compound	space group	functional	remark	result
hexagonal PtLa₂Sb₂	P6₃/mmc, hexagonal	hybrid DFT (HSE06)	-	theoretical energy gap 0.0 eV
triclinic C₂₂H₈S₆	P1̄, triclinic	PBEsol+D3(BJ)	doubtful	orientationally averaged effective hole mass (harmonic average) 3.764 mₑ
orthorhombic Pb₂InYO₇	Imma, orthorhombic	PET-OMat-S (machine-learned potential)	-	frequency of the lowest Γ-point optical mode (negative values denote imaginary frequencies) 30.40 1/cm
monoclinic AgAlTe₂ (silver aluminum telluride)	Cm, monoclinic	DFT (r2SCAN)	-	D_calc 5.184 g/cm3; mean nearest-neighbor separation 2.629 Å